DFT results

La7Ir3 (space group P63mc, no. 186)
functional: DFT (r2SCAN)
shear modulus: 16 GPa
modulus of elasticity: 44 GPa

UMg3Ir4 (space group P4/mmm, no. 123)
functional: DFT (r2SCAN)
shear modulus: 51 GPa
modulus of elasticity: 139 GPa

BaCu3Sb2 (space group C2/m, no. 12)
functional: r2SCAN+rVV10
shear modulus: 20 GPa
modulus of elasticity: 53 GPa

Hf7SiO16 (space group P1)
functional: DFT (r2SCAN)
shear modulus: 73 GPa
modulus of elasticity: 191 GPa

Er2CoGe6 (space group Cmce, no. 64)
functional: r2SCAN+rVV10
shear modulus: 71 GPa
modulus of elasticity: 174 GPa

CuGePSe (space group Pca21, no. 29)
functional: r2SCAN+rVV10
shear modulus: 41 GPa
modulus of elasticity: 106 GPa

MgCd2Se3 (space group Imm2, no. 44)
functional: r2SCAN+rVV10
shear modulus: 15 GPa
modulus of elasticity: 42 GPa

YCrOSe2 (space group C2/m, no. 12)
functional: DFT (r2SCAN)
shear modulus: 54 GPa
modulus of elasticity: 137 GPa

Mo3I8 (space group P21/c, no. 14)
functional: r2SCAN+rVV10
shear modulus: 7 GPa
modulus of elasticity: 18 GPa

BaPdGa2Ge (space group I4mm, no. 107)
functional: DFT (r2SCAN)
shear modulus: 30 GPa
modulus of elasticity: 79 GPa

Sr3CrN4 (space group Pbca)
functional: DFT (r2SCAN)
shear modulus: 36 GPa
modulus of elasticity: 93 GPa

Th3AsN3 (space group R-3, no. 148)
functional: r2SCAN+rVV10
shear modulus: 50 GPa
modulus of elasticity: 131 GPa

SrV3O7 (space group Pmmn, no. 59)
functional: r2SCAN+U
shear modulus: 23 GPa
modulus of elasticity: 61 GPa

ScRu2Sb (space group Fm-3m)
functional: DFT (r2SCAN)
shear modulus: 115 GPa
modulus of elasticity: 289 GPa

Pd8Se (space group I4/mmm, no. 139)
functional: DFT (r2SCAN)
shear modulus: 22 GPa
modulus of elasticity: 64 GPa

BiMgS2Br (space group C2/m, no. 12)
functional: DFT (r2SCAN)
shear modulus: 26 GPa
modulus of elasticity: 63 GPa